Computed values

Within r2SCAN molecular dynamics, the recoil ejection of AlF from the surface of initially clean Al(100) with 12.6 F atoms added per nm² (kick along the outward normal to the group AlF as a whole with ligands that it shared with its neighbours, which has 5 Al-F, 2 Al-Al and 1 F-Al bonds to the surface and whose Al lies 1.16 Å below the highest atom, 1.27 nm² cell at 0 K, one trajectory after a recoil of 13.35 eV) is found to have a force on AlF at 7.27 fs (positive back toward the surface) of 8.26 eV/Å, a force on AlF at 15.98 fs (positive back toward the surface) of 4.66 eV/Å, a force on AlF at 24.77 fs (positive back toward the surface) of 2.22 eV/Å, a force on AlF at 36.08 fs (positive back toward the surface) of 1.33 eV/Å, a force on AlF at 47.72 fs (positive back toward the surface) of 0.81 eV/Å and a force on AlF at 59.19 fs (positive back toward the surface) of 1.05 eV/Å.